Simulation summary

## Ca5Cl2Br8 (space group P4/n)
r2SCAN meta-GGA results
V/N: 28 Å^3/atom

## ordered Hf0.5Zr0.5W0.5Mo1.5 (space group R3m), under biaxial strain of +1.5% in the (0001) plane
DFT (PBE) results
density of states within about 0.2 eV of the Fermi energy: 0.514 states/eV per atom

## HfSiO4 (space group Cmmm)
r2SCAN meta-GGA results
theoretical energy band gap: 2.5 eV
observed: HfSiO4 (amorphous): band gap = 6.0 eV

## SrCaRu2O6 (space group I-42m), -0.8% biaxial strain in the (001) plane
r2SCAN meta-GGA results
lattice strain perpendicular to the (001) planes: 0.606 %